Computed values

A Zn atom (bonded to 4 O at 1.88 to 2.05 Å; 2.5 Å from the defect's centre; 0.6 Å into the amorphous InGaZnO4 from the interface) at interstitial H (charge +1; 0.6 Å into the amorphous SiO2 from the interface) in a stack of a-SiO2-coated a-InGaZnO4 was studied in HSE06 hybrid DFT (remark: one small model of the interface), where its zinc partial atomic charge (IAO scheme, ground state) equals 1.53 e.